DFT results

r2SCAN+rVV10 gives Sr2(O2)(OH)2 [C2/m] a magnetic moment of 0.00 μB/atom. r2SCAN gives CaNbPt [F-43m] a max. atomic moment of 1.27 μB, a saturation magnetic polarisation Js of 0.00 T, a spin polarization ratio at the Fermi energy (absolute value) of 0.0 % and an energy change from FM to the most stable non-FM ordering of -40 meV per magnetic atom.